{"compound": "Sr3BaSb2O", "space_group": "I4mm, no. 107", "system": "at 300 kelvin", "method": "r²SCAN+rVV10", "median MFP of heat-carrying phonons [nm]": 25, "median v_g of heat-carrying phonons [km/s]": 2.0, "median phonon lifetime (heat-carrying modes) [ps]": 11}
{"compound": "PbC2O4", "space_group": "P-1", "method": "r²SCAN and r²SCAN+rVV10", "largest ω_LO among the polar modes [cm-1]": 1703}